Computed values

formula & space group & system & theory & remark & result & experiment \\
\hline
ordered In0.25Ga0.75P & Cm, no. 8 & +1.2% biaxial strain in the (100) plane & DFT-PBEsol & - & mean electron mass 0.11 m_e & - \\
Pb6SSe2Te3 & C2, no. 5 & - & optB86b-vdW & doubtful: it includes the strain energy of another functional's geometry & energy of formation -0.5 eV/atom & - \\
TiSnSe & P3m1, no. 156 & - & MACE-MPA-0 (machine-learned potential) & - & lowest optical phonon at the zone centre (negative if imaginary) 43.41 cm⁻¹ & - \\
CdI2-type platinum diselenide & - & - & DFT (LDA) & without LO-TO splitting & top optical phonon 221 cm-1 & - \\
ordered Cd0.25Zn0.75S0.5Se0.5 & Cmm2, no. 35 & +2.4% biaxial strain in the (100) plane & PBEsol+D3 & - & hole mass (harmonic mean over directions) 0.291 m_e; energy relative to the unstrained cell 9.320 meV/atom; mean in-plane stress, positive in tension 2.807 GPa & - \\
Na2AgI3 & P-3m1 & - & SevenNet-0 (machine-learned potential) & without LO-TO splitting & top optical phonon 155 cm-1 & - \\
Hf4CN3 & Cmmm, no. 65 & - & DFT-r2SCAN & - & density 13.60 g/cm³; mean distance to the nearest neighbour 2.260 Å; lattice constant a 6.426 Å; lattice constant b 9.082 Å; lattice constant c 3.214 Å; mean distance from the Hf site to its 6 nearest neighbours 2.272 Å & - \\
ordered TaNbCTe0.5S0.5 & Pmm2, no. 25 & +3% uniaxial strain along [010], other dimensions held & revPBE & - & density of states within about 0.2 eV of the Fermi level 0.355 states/eV per atom; energy relative to the unstrained cell 13.75 meV/atom; uniaxial stress, positive in tension 9.589 GPa & - \\
ordered Ga0.75Al0.25N & Pm, no. 6 & - & GFN1-xTB (tight binding) & - & volume 13 Å³/atom & - \\
RbFePBr & Cc, no. 9 & - & DFT-PBE & doubtful; without LO-TO splitting & top optical phonon 464 cm-1 & - \\
Sn4Ge3Si5 & Cm, no. 8 & -1% biaxial strain in the (010) plane & DFT-r2SCAN & - & density of states within about 0.4 eV of the Fermi level 0.043 states/eV per atom & - \\
fcc Fe & Fm-3m & - & DFT-PBE & not the ground state & density of states within about 0.2 eV of the Fermi level 1.478 states/eV per atom; mean Fermi velocity 3.755 10⁵ m/s; spin polarisation near the Fermi level 15.23 %; shear modulus (Hill average) 139.2 GPa; Young's modulus (Hill average) 342.2 GPa; elastic constant C11 334.8 GPa & Young's modulus = 120 GPa (austenite (fcc), 1185 K, dynamic technique), C11 = 154 GPa (fcc, 1428 K); Fe (α bcc, Im-3m): shear modulus = 82 GPa \\